scandium orthoaluminate (ScAlO3) (R32, #155), phosphorus dopant on an oxygen site (P(O)) (next to 2 Al and 2 Sc), substitution level 1/24 by PBE -> unit cell dimension a 5.145 Å, c 14.12 Å, doped-site bond distance d_avg, averaged over the 4 nearest neighbours 2.346 Å, per-atom volume change ΔV/V_0 5.199 %
molybdenum(IV) telluride (MoTe2), two-dimensional (2D) nanosheet by PBEsol -> valence band maximum below the vacuum level 4.95 eV